First-principles data

crystal	symmetry	system	theory	remark	substitution energy E_sub [eV]
triclinic BiTaO4	-	Mo dopant on a Bi site (MoBi) (site 2 of 2), site fraction 1/4	HSE06 hybrid DFT	doubtful: it includes the strain energy of another functional's geometry	0.11
HfPt2SSe5	#156	Te dopant on a Se site (TeSe) (site 5 of 5), site fraction 1/20	r2SCAN meta-GGA	doubtful: it includes the strain energy of another functional's geometry	0.97
Tl3PO4	P63	As substituting for P, 1 in 4	r²SCAN+SOC	doubtful: it includes the strain energy of another functional's geometry	3.94
SnGe4	#12	Sb dopant on a Sn site (SbSn), site fraction 1/6	r²SCAN-L	doubtful: it includes the strain energy of another functional's geometry	0.17
ZnSnSb2	I-42d	Li substituting for Zn, 1 in 8	DFT (PBEsol)	-	-0.12
MgZr4N5	#87	C dopant on a N site (CN) (next to 2 Mg and 4 Zr), site fraction 1/15	BEEF-vdW	-	1.98
HgZnS2	P-4m2	Cl substituting for S, 1 in 16	r2SCAN meta-GGA	-	0.42
Nb3WAl2C2	P3m1	B substituting for C (next to 6 Nb), 1 in 8	HSE06 hybrid DFT	-	0.27
Y2ScInN4	R3m	Si substituting for In, 1 in 4	DFT (PBEsol)	-	-0.48
TiSn2Pt2Se10	#156	Sb dopant on a Pt site (SbPt) (site 1 of 2), site fraction 1/6	GAM	doubtful: it includes the strain energy of another functional's geometry	0.52
Ca2Ir3NiGe4	#21	Sn dopant on a Ge site (SnGe) (site 1 of 3), site fraction 1/12	AM05	doubtful: it includes the strain energy of another functional's geometry	0.53
ScOsGe	P-62m	Si substituting for Ge (next to 6 Os and 3 Sc), 1 in 9	AM05	doubtful: it includes the strain energy of another functional's geometry	-1.51
Zn3S2Se	#115	N dopant on a S site (NS) (site 2 of 2), site fraction 1/16	r2SCAN meta-GGA	-	3.53
In7As6Sb	P1	Te substituting for As (site 5 of 6), 1 in 12	r2SCAN meta-GGA	doubtful	0.44
Zr6SiSb2	#157	Ta dopant on a Zr site (TaZr) (12-fold site), site fraction 1/18	r²SCAN+SOC	doubtful: it includes the strain energy of another functional's geometry	0.96
ScInGa2O6	#8	N dopant on an O site (NO) (next to 3 Ga), site fraction 1/18	SCAN+rVV10	doubtful: it includes the strain energy of another functional's geometry	4.36